Computed values

At the r²SCAN+rVV10 with HSE06 band edges level, TiO$_{2}$(112) [I4$_{1}$/amd] grown on cubic TlBr(100) shows a VBO (TiO$_{2}$ − TlBr) of -3.19 eV and a CBO (TiO$_{2}$ − TlBr) of -1.45 eV.

According to r²SCAN+rVV10, Pbca PdSe2(001) on F-43m CuBr(110) has a separation work of 0.297 J/m², a smallest cross-interface atomic separation of 2.36 Å and an interfacial dipole energy of -0.312 eV.

At the r²SCAN+rVV10 level, orthorhombic Ca$_{3}$SiO(110)/hexagonal BN(0001) shows a separation work of 0.336 J/m², a smallest cross-interface atomic separation of 2.18 Å and an interfacial dipole energy of 0.254 eV.

At the r²SCAN level, Si in Cu at 700 K shows a grain-boundary segregation free energy ΔG$_{seg}$ of -0.410 eV, a strongest segregation energy of -0.515 eV and a solute misfit volume of 0.768 Å^3.

According to r²SCAN+rVV10 with HSE06 band edges, cubic Sc$_{2}$O$_{3}$(110) grown on orthorhombic ScAlN$_{2}$(010) [wurtzite (10-10)], coincidence cell 2 has a VBO (Sc$_{2}$O$_{3}$ − ScAlN$_{2}$) of -1.95 eV and a CBO (Sc$_{2}$O$_{3}$ − ScAlN$_{2}$) of -0.479 eV.

At the r²SCAN+rVV10 with HSE06 band edges level, rhombohedral KErTe$_{2}$(11$\bar{2}$0) grown on hexagonal MoTe$_{2}$(0001) (remark: 4f levels left out) shows a VBO (KErTe$_{2}$ − MoTe$_{2}$) of 0.422 eV and a CBO (KErTe$_{2}$ − MoTe$_{2}$) of 0.860 eV.

According to r²SCAN+rVV10, orthorhombic V$_{2}$B$_{3}$(010)/monoclinic Sr$_{2}$Ru$_{3}$O$_{10}$(110) has a separation work of 5.44 J/m², a smallest cross-interface atomic separation of 1.69 Å and a Φ(V$_{2}$B$_{3}$) − Φ(Sr$_{2}$Ru$_{3}$O$_{10}$) of -1.13 eV.

At the r²SCAN+rVV10 level, P63/mcm Hf5Al3N(0001) on Fm-3m Au(111) shows a separation work of 3.67 J/m², a smallest cross-interface atomic separation of 2.53 Å and a Φ(Hf$_{5}$Al$_{3}$N) − Φ(Au) of -2.10 eV.

According to r²SCAN+rVV10 with HSE06 band edges, monolayer WSSe (Se side down)/Mo(110) (remark: this method failed a lab check: a barrier's change between two contacts, against spectra) has a barrier height Φ$_{Bn}$ of 0.891 eV and a barrier height Φ$_{Bp}$ of 1.04 eV.

At the r²SCAN level, InAlAs$_{2}$(110) covered by Pt shows a specific interface energy γ$_{i}$ of -0.953 J/m².

At the r²SCAN+rVV10 level, hexagonal Tm(10$\bar{1}$0)/cubic GaAs(110) (remark: this method failed a lab check: work of separation) shows a separation work of 2.64 J/m².

According to a dielectric-dependent hybrid + SOC, the KSb0.5Ta0.5O3/Pb0.5Sr0.5TiO3 heterojunction grown on KSb0.5Ta0.5O3(001) has a VBO (KSb0.5Ta0.5O3 − Pb0.5Sr0.5TiO3) of -1.41 eV, a calculated bandgap of KSb0.5Ta0.5O3 of 5.05 eV and a calculated bandgap of Pb0.5Sr0.5TiO3 of 2.70 eV.